## GaF3(01-12) at its fivefold site, reaction Ga(Me2amd)3* → Ga vacancy + Ga(Me2amd)3(g) (Me2amd = N,N'-dimethylacetamidinate) at a top Ga atom (originally bonded to 5 F), 2.01 nm² cell
rev-vdW-DF2//r²SCAN+rVV10 results
remark: not checked against measurements; a state may be metastable
ΔE_des of the etch product: 3.66 eV